DFT results

## ordered BeAs$_{0.5}$P$_{0.5}$ (space group P2$_1$2$_1$2$_1$, orthorhombic)
DFT (r2SCAN) results
density: 3.58 g/cm³
energy above competing phases: 136 meV/atom
cohesive energy: 3.62 eV/atom

## SrBi4Ta2O11Te (space group Pmc21)
r²SCANh results
magnetic moment: 0.00 μB per atom

## Th$_3$P$_4$ (space group I$\bar{4}$3d, cubic)
HSE06 with spin-orbit coupling where it matters, at 300 K results
density-of-states mass of the electrons in HSE06: 0.48 mₑ

## wolframite-type InVO$_4$
hybrid DFT (HSE06) results
computed band gap: 3.13 eV